α-cristobalite SiO2(101) with a single-silanol density of 4.9 nm⁻², band of the antisymmetric C-H stretch of CH3 bonded to N (the highest in wavenumber of 3 such; 3 modes per cell) at the reacting site after the step Hf-O-H* + SiH(NMe2)3 → Hf-O-SiH(NMe2)2* + HNMe2 (earlier: HfCl4 binds at O-H and loses Cl as HCl, then H2O replaces the grafted group's Cl with OH, releasing HCl (three times)), 1.6 nm² per periodic cell
functional: rev-vdW-DF2
remark: such values missed their lab check in r2SCAN+rVV10; the product may have lower forms
mean harmonic wavenumber weighted by IR intensity: 3032 1/cm

Si (001) (2×1 phase, H-capped elsewhere), band of the Si-H stretch of SiH bonded to three Si (one mode per cell) at the reacting site after the step Ge2H6(g) → Ge2H5* + H* (at the two atoms of one dimer (bare Si and bare Si)), 2.4 nm² per periodic cell
functional: rev-vdW-DF2
remark: the product may have lower forms
ω_harm: 2078 1/cm

p(2×2)-O on Ru(0001) at a quarter monolayer in hcp hollows, band of the antisymmetric Ti-O stretch of O bonded to three Ru and Ti (mixed with the Ru-O stretch of O bonded to three Ru and Ti; symmetric Ti-N stretch of N bonded to two C and Ti; one mode per cell) at the reacting site after the step Ti(NMe2)4 → Ti(NMe2)3* + NMe2*, 1.0 nm² per periodic cell
functional: r²SCAN+rVV10
remark: such values missed their lab check in r2SCAN+rVV10; the product may have lower forms
ω_harm: 568 1/cm
harmonic band position after H → D exchange: 562 1/cm

HfO2(001) (monoclinic, hydroxylated, 7.6 bridging OH/nm²), band of the antisymmetric Hf-O stretch of OH bonded to two Hf (one mode per cell) at the reacting site after the step O-H* + O-MoO2Cl* → (O)2MoO2* + HCl (earlier: MoO2Cl2 binds at O-H and loses Cl as HCl), 1.1 nm² per periodic cell
functional: DFT-PBEsol
remark: such values missed their lab check in r2SCAN+rVV10; the product may have lower forms; less sure, as it couples to atoms that were held
ω_harm: 595 1/cm